Computed values

DFT (LDA) gives ScAlO<sub>3</sub> (space group R3) (remark: doubtful) a direction-averaged hole mass m<sub>h</sub> (harmonic mean) of 1.340 m_0.
DFT-PBE predicts that PdCu5 (space group C2/m) (-0.8% biaxial strain in the (010) plane) has a lattice constant a of 13.27 Å, a b of 2.704 Å, a lattice constant c of 4.441 Å, a density ρ of 9.305 g cm⁻³, an average nearest-neighbor distance of 2.556 Å and a minimum distance from Pd to its nearest neighbors of 2.600 Å.